| Formula | Space group | System | Theory | Density of states N(E) averaged over approximately E_F ± 0.4 eV [states/eV per atom] |
|---|---|---|---|---|
| TiCoNiSi6 | P3m1, #156 | Ga-on-Si substitution (next to 3 Co, 1 Ni and 6 Si), 16.7% Ga | DFT (PBE) | 0.370 |
| InBP2 | R3m | S substituting for P (4-fold site), 1 in 14 | DFT (PBEsol) | 0.190 |
| Nb3MoCN2 | I4mm, #107 | neutral antisite N on the C sublattice, 35-atom cell | DFT-LDA | 0.469 |
| BaAg5 | P6/mmm, #191 | Zn-on-Ag substitution (6-fold site), under -0.8% of biaxial strain in the (0001) plane, 10% Zn | r2SCAN meta-GGA | 0.428 |